First-principles data

crystal & space group & system & method & remark & result \\
\hline
(010)-oriented monoclinic ordered In$_{1.5}$Ga$_{0.5}$NAs surface & Cm & 9.6 Å film & r²SCAN & - & calculated direct band gap 0.696 eV \\
CrIr5 & P-62m & (10-10) surface, 4.1 Å film & PBEsol+DMFT & - & calculated band gap 0.0 eV \\
tetragonal zirconium nickel germanide ZrNi$_{2}$Ge$_{3}$ & I4/mmm & As on the Ge site (5-fold site), 1 in 12 & GGA-PBEsol & - & density of electronic states g(E) within roughly 0.4 eV on either side of the Fermi level 0.390 states/eV per atom \\
monoclinic As$_{2}$Se$_{3}$ (arsenic(III) selenide) & C2/m & Co on the As site (3-fold site), 1 in 12 & r²SCAN & doubtful: it includes the strain energy of another functional's geometry & ΔE$_{sub}$ 0.5 eV \\
(010)-oriented monoclinic potassium silver gold sulfide K$_{2}$AgAuS$_{2}$ surface & C2/m & 6.3 Å film & HSE & - & surface formation energy 0.2 J/m² \\
VZn3Ga3 & R-3m & neutral V vacancy, 28-atom cell, from the pure elements & GGA-PBEsol & - & defect formation enthalpy ΔH$_{f}$ 2.4 eV \\
monoclinic Al$_{3}$N$_{2}$P & Cm & neutral N vacancy (site 4 of 4), 36-atom cell & revPBE0 & doubtful & calculated maximum bandgap in the neighbourhood of the Fermi energy 1.022 eV \\
yttrium platinum arsenide Y$_{2}$PtAs$_{2}$ & - & (11-20) film, about 8 Å thick (on the ordered crystal's own axes), with Ag for the outermost Pt & HISS & - & calculated band gap 0.0 eV \\
trigonal Mg$_{6}$Ca$_{3}$SbP$_{2}$As$_{3}$ & P31m & - & HSE & - & density 3.171 g/cc; mean nearest-neighbour distance 2.702 Å; cell length a 7.555 Å; unit cell dimension c 7.145 Å; avg. distance from P to its 4 NNs 2.599 Å; avg. distance from Sb to its 4 NNs 2.814 Å \\
hexagonal intermetallic NbWIr$_{6}$ & P$\bar{6}$m2 & Mn on the W site, 1 in 6 & r2SCAN+rVV10 & - & density of electronic states g(E) within roughly 0.4 eV on either side of the Fermi level 0.442 states/eV per atom; spin polarisation in the vicinity of the Fermi level 10.96 %; net μ$_{spin}$ per cell 4.242 Bohr magnetons; highest spin moment of any atom 3.945 Bohr magnetons \\
tetragonal intermetallic Sc$_{2}$Pd$_{2}$Pb & P4/mbm & - & GGA-PBEsol & - & ΔH$_{f}$ -0.8 eV/atom \\
orthorhombic platinum indium phosphide Pt$_{8}$In$_{2}$P & Cmmm & Ag on the In site, 1 in 6 & HSE & doubtful: it includes the strain energy of another functional's geometry & ΔE$_{sub}$ 2.5 eV \\
tetragonal lanthanum palladium indium silicide La$_{2}$Pd$_{4}$InSi$_{3}$ & P$\bar{4}$m2 & - & r²SCAN & - & density of electronic states g(E) within roughly 0.4 eV on either side of the Fermi level 0.531 states/eV per atom \\
(010)-oriented monoclinic rubidium calcium zinc selenide Rb$_{2}$CaZn$_{2}$Se$_{4}$ surface & C2/m & 4.1 Å film & r2SCAN+rVV10 & - & ionization energy 4.6 eV \\
(100)-oriented tetragonal intermetallic Fe$_{3}$Pt surface & I4/mmm & 3.7 Å film & GGA-PBEsol & - & surface formation energy 2.5 J/m² \\
triclinic ordered GaAs$_{0.5}$Sb$_{0.5}$ & P1 & Ge on the Ga site (site 8 of 8), 1 in 16 & HSE & doubtful & ΔE$_{sub}$ 1.5 eV \\